Simulation summary

[DFT-r2SCAN] BAs in F4̄3m, compressive loading in the [100] direction, uniaxial stress state: separation of the boron–arsenic neighbours most extended by the load at 0% applied compressive strain = 2.072 Å, separation of the boron–arsenic neighbours most extended by the load at 0.8% applied compressive strain = 2.069 Å, separation of the boron–arsenic neighbours most extended by the load at 2% applied compressive strain = 2.064 Å, separation of the boron–arsenic neighbours most extended by the load at 4% applied compressive strain = 2.057 Å, separation of the boron–arsenic neighbours most extended by the load at 6% applied compressive strain = 2.051 Å, separation of the boron–arsenic neighbours most extended by the load at 8% applied compressive strain = 2.047 Å